crystal, space group, system, theory, E_strained − E_unstrained [meV per atom], mean in-plane stress (negative in compression) [GPa]
In2GaAlO6, Cm, +2% biaxial strain in the (001) plane, DFT (LDA), 6.318, 4.480